Simulation summary

formula; space group; system; method; remark; result
kesterite BeCu2SnSe4; -; point defect Bi_Sn, site fraction 1/4; PBEsol; -; substitution energy 1.0 eV
YBiMo2N6; C2/c, No. 15; -; mBJ; -; calculated band gap 1.7 eV
Rh2Co3; I4/mmm; -; SevenNet-0 (machine-learned potential); -; bulk modulus 234 GPa
orthorhombic perovskite cadmium metastannate; -; point defect Ge_Sn, site fraction 1/8; r2SCAN; -; "lattice constant a 5.565 Å; lattice constant b 7.851 Å; lattice constant c 5.444 Å; mean distance from the doped site to its 6 nearest neighbours 1.943 Å; change in volume per atom -1.862 %"
MgHgZn2S4; R3m, No. 160; point defect Cl_S (next to 1 Hg and 3 Mg), site fraction 1/16; r2SCAN; -; "calculated widest gap near the Fermi level 1.089 eV; calculated gap between filled and empty levels 0.000 eV"
LaMnRuP2(100); I-4m2, No. 119; 8.0 Å thick; r2SCAN; doubtful: it includes the strain energy of another functional's geometry; surface energy 1.3 J/m2
Pb3Sn2SeTe4(100); Imm2, No. 44; 8.9 Å thick; TM; -; ionization energy 4.4 eV
Ca2IrNi4Sb3; C222, No. 21; point defect Fe_Ni (site 3 of 3), site fraction 1/12; HSE06; -; "density of states within about 0.4 eV of the Fermi level 0.417 states/eV per atom; spin polarisation near the Fermi level -6.31 %; net spin moment of the cell 7.536 μB; largest spin moment on one atom 3.189 μB"